With MACE-MPA-0 (machine-learned potential), we obtain for Mg<sub>4</sub>Au<sub>4</sub>GaSn<sub>3</sub> (space group P-43m) a polycrystalline longitudinal sound velocity of 3.405 km s⁻¹, a transverse wave speed c<sub>T</sub> in a polycrystalline solid of 1.671 km s⁻¹ and a θ<sub>D</sub>^el of 198.1 K.